Calculated properties

Sc8AsP3Se4 [R-3m] / r²SCAN / avg. Bader charge (Sc) 1.66 e / avg. Bader charge (As) -1.80 e / avg. Bader charge (P) -1.93 e / avg. Bader charge (Se) -1.42 e
Ni3IrB2 [C2/m] / r²SCAN / avg. Bader charge (Ni) 0.12 e / avg. Bader charge (Ir) -0.38 e / avg. Bader charge (B) 0.01 e